Computed values

r²SCAN predicts that a self-localized electron in BeMgSi₂P₄ (I-4) (remark: no self-trapped carrier was found) has a trapping energy of 0.00 eV.